First-principles data

formula & space group & lab value & functional & transverse speed of sound in a polycrystal [km/s] & elastic Debye temperature [K] \\
\hline
2H-Si₀.₅Ge₀.₅ & - & - & LDA & 3.910 & 469.5 \\
ScTaO₄ (scandium tantalate) & Cmmm & - & PBEsol & 3.748 & 546.7 \\
GaMnY & P4/nmm & - & PBEsol & 2.418 & 302.2 \\
MnTe (manganese telluride) & P6₃/mmc & MnTe (hexagonal, P63/mmc): transverse speed of sound 1.83 km/s (81 K, in 40 kOe magnetic field), Debye temperature 160 K & r2SCAN & 2.008 & 229.8 \\